Simulation summary

According to PET-OMat-S (machine-learned potential), a neutral Ti vacancy (site 1 of 2) in Ti3Ta3Ge4 in C2 (30-atom cell, from the pure elements) has an energy of formation of 2.72 eV.
According to DFT (r2SCAN), a substitutional Li impurity at the Ag site (LiAg) in Ta₈Ag in I4/mmm (site fraction 1/5) has a density of states within about 0.4 eV of the Fermi energy of 0.882 states/eV per atom.